Calculated properties

Sr₃BN₃ in P4/mmm, No. 123, vacant N site (VN), Wyckoff 1c, x = 0.5, y = 0.5, z = 0; r2SCAN with HSE06 band edges (remark: further charges may be stable); zero phonon line (hole capture at charge +1): 0.91 eV; relaxation energy (hole capture at charge +1): 0.40 eV; mean phonon energy (hole capture at charge +1): 40 meV; lower bound on the Huang Rhys factor (hole capture at charge +1): 9.9; classical barrier to nonradiative capture (hole capture at charge +1): 0.16 eV; emission peak if radiative (hole capture at charge +1): 0.51 eV
Ag₂CdGeTe₃Se in Cm, No. 8, vacant Te site (VTe), Wyckoff site 4b, x = 0.12, y = 0.23, z = 0.73, growth conditions minimizing the defect formation energy; r2SCAN+rVV10 with HSE06 band edges (remark: further charges may be stable); formation energy with Fermi level at valence band top (charge +2): 1.88 eV; formation energy with Fermi level at valence band top (charge +1): 1.91 eV; formation energy with Fermi level at valence band top (charge 0): 1.60 eV
alpha-tin(II) oxide in P4/nmm, No. 129, Ga–Y defect pair (GaSn–YSn); HSE06; binding energy (positive if they attract) (Fermi level at the valence band's top): 0.68 eV; binding energy (positive if they attract) (Fermi level at mid-gap): 0.45 eV; binding energy (positive if they attract) (Fermi level at the conduction band's bottom): 0.42 eV; binding energy (positive if they attract) (between neutral defects): 0.80 eV
Sr2MnMoO6 in I4/m, (101) surface, ending in half a plane of Mn over O; r2SCAN+U; moment within spheres of topmost atoms (Mn): 3.69 μB
monoclinic aluminum orthoniobate in C2/m, No. 12, Cl at the O position (ClO), 4i position, fractional coordinates 0.14, 0, 0.03; r2SCAN with HSE06 band edges; unpaired electrons (charge +1): 0.00; unpaired electrons (charge 0): 1
Ba₂MgBiSb in Cmc2₁, No. 36; r2SCAN+rVV10 with HSE06 band edges; p type limit above valence band: 0.08 eV; n type limit below conduction band: -0.33 eV
TaRu3 in P-6m2, (0001) surface, ending in Ru over Ta; r2SCAN; work function: 4.54 eV
Ag2MgGeTe4 in I-42m; r2SCAN+rVV10; energy above hull: 37 meV/atom; cohesive energy: 3.06 eV/atom; density: 5.43 g/cm³; formation energy with spin-orbit coupling: -0.274 eV/atom
Ni₂VTe₃ in P2₁/m, No. 11; r2SCAN+rVV10; layer spacing in the crystal: 6.78 Å; shortest contact between layers: 3.83 Å
Li₂CuO₂ (dilithium cuprate) in C2/m, No. 12, (100) surface plane, Li termination above O; r2SCAN; filled surface states above valence top: 0.36 eV; tensile surface stress averaged over directions: 1.2 N/m
Nb₄GaC₃ in P6₃/mmc, No. 194, (10-11) surface plane, Ga (out of NbGa) termination above Nb, Nb, C, NbC, Ga (out of NbGa), C, Nb (out of NbGa), Nb, Nb (out of NbC), Nb, C, C, C and NbC; r2SCAN; work function: 3.87 eV
K₂Sn(NH₂)₆ in R-3, No. 148, Al at the Sn position (AlSn); r2SCAN with HSE06 band edges; unpaired electrons (charge +1): 0.00; unpaired electrons (charge 0): 1; unpaired electrons (charge -1): 0.00
BiScS₂ in R-3m, No. 166, (0001) surface plane, Bi termination above S and, on the other side, S termination above Sc; r2SCAN; mean surface energy: 0.76 J/m²; mean tensile surface stress averaged over directions: 0.4 N/m
Mg6TiO8 in Fm-3m, interstitial H; DD-RSH-CAM; transition level above valence band (+1/0): 5.19 eV; transition level below conduction band (+1/0): 2.57 eV
anhydrite II (anhydrous calcium sulfate), Y at the Ca position (YCa), growth conditions most conducive to defect formation; r2SCAN with HSE06 band edges; formation energy with Fermi level at valence band top (charge +1): -3.40 eV; formation energy with Fermi level at valence band top (charge 0): 2.88 eV; formation energy with Fermi level at valence band top (charge -1): 7.21 eV; formation energy with Fermi level at valence band top (charge -3): 19.38 eV
melilite-type Sr₂ZnGe₂OS₆, neutral vacant Ge site (VGe), Ge-rich; r2SCAN; formation energy: 3.09 eV
Ba₅V₁.₂₅Co₃.₇₅O₁₄ in C2/m, No. 12, random mixed crystal; r2SCAN+U (remark: The cell didn't keep the structure that is given, since the atoms of one kind of site moved 0.35 Å together, so its values are those of a distorted form); volume: 14.0 Å³/atom
AuOF in R-3, No. 148, vacant F site (VF); HSE06; transition level above valence band (+1/0): 1.25 eV; transition level below conduction band (+1/0): 1.98 eV; transition level above valence band (0/-1): 2.84 eV; transition level below conduction band (0/-1): 0.39 eV
Rb₂NaAl₆F₂₁ in C2, No. 5, Rb antisite on the Na site (RbNa); r2SCAN with HSE06 band edges (remark: By its imaginary polar vibration the perfect crystal would distort at 0 K, and these numbers are for the undistorted form); emission width at 300 K (electron capture at charge +1): 1.05 eV
Sr₈Rh₅ in Pm-3m, No. 221, (111) surface plane, 4 Sr termination above 4 Rh; r2SCAN; work function: 2.33 eV
Sr₂AlGeP in P2₁/m, No. 11, Li at the Sr position (LiSr), Wyckoff position 2e at (0.18, 0.25, 0.4); r2SCAN+rVV10 with HSE06 band edges; transition level above valence band (0/-1): 0.01 eV; transition level below conduction band (0/-1): 0.68 eV
Ca(SCN)₂ (calcium thiocyanate) in C2/c, No. 15, N self-interstitial (Nᵢ); r2SCAN with HSE06 band edges; transition level above valence band (+1/0): 1.21 eV; transition level below conduction band (+1/0): 3.39 eV; transition level above valence band (0/-1): 2.29 eV; transition level below conduction band (0/-1): 2.30 eV; transition level above valence band (-1/-2): 2.55 eV; transition level below conduction band (-1/-2): 2.04 eV
PaNBr in R-3m, No. 166; r2SCAN+rVV10; layer ionisation energy: 4.32 eV; layer electron affinity: 3.82 eV; layer thickness between outermost nuclei: 6.84 Å; layer strain when freed: 0.0 %; layer spacing in the crystal: 9.98 Å; shortest contact between layers: 3.86 Å
Ca₄MgTe₅ in R-3m, No. 166, (0001) surface plane, a half-occupied layer of Mg termination above Te, from the bulk band edges; r2SCAN+rVV10; ionization potential: 4.76 eV